DFT results

NbWS4 [R-3m, #166], superlattice period 2 + 2; r2SCAN+D3(BJ); atomic volume 18.9 Å³/atom
NiPtO4 [P-3m1], 4 + 4 superlattice; r²SCAN; electron effective mass m* 1.18 m0
MnZnMo2O8 [P-1], 2 + 2 superlattice; HSE; calculated E_gap 1.95 eV
VPd2Pt2 [P4/n], 2 + 2 superlattice; MS-B86bl (remark: doubtful: it includes the strain energy of another functional's geometry); enthalpy of formation -0.35 eV atom⁻¹
ordered Zr1.5Ti1.5Sn [P-6m2, #187], superlattice period 1 + 1; HSE; calculated E_gap 0.00 eV
ordered Cs1.5Rb0.5Sn2BiSb [Cm, #8], superlattice period 1 + 1; MACE-MPA-0 (machine-learned potential); θD from elastic constants 121.8 K
wolframite-type MgMoO4; GGA-PBEsol; enthalpy of formation -2.39 eV atom⁻¹ [experiment: MgMoO4 (C2/m): formation enthalpy = -1401.2 kJ/mol (298 K)]
D019 MoIr3; MS2 (remark: doubtful: it includes the strain energy of another functional's geometry); enthalpy of formation -0.34 eV atom⁻¹
Zn2CrWN4 [P3m1, #156], superlattice period 2 + 2; PET-OMat-S (machine-learned potential); enthalpy of formation -0.24 eV atom⁻¹
MnCu [Pmmm, #47], superlattice period 1 + 1; OFR2 (remark: doubtful); near-Fermi-level density of states (DOS, window half-width ≈ 0.4 eV) 0.922 states/eV per atom; spin polarisation near the Fermi level -8.19 %; max. atomic spin moment ms 2.941 μ_B
MnAl2Ga [P6_3/mmc, #194]; PET-OMat-S (machine-learned potential); G_VRH 41.78 GPa; Hill-averaged Young's modulus 110.2 GPa; single-crystal elastic constant C11 162.0 GPa; single-crystal elastic constant C12 117.0 GPa; single-crystal elastic constant C13 37.29 GPa; single-crystal elastic constant C33 209.0 GPa
Fe2GaGe [Fm-3m, #225]; WC; near-Fermi-level density of states (DOS, window half-width ≈ 0.4 eV) 1.006 states/eV per atom; max. atomic spin moment ms 0.000 μ_B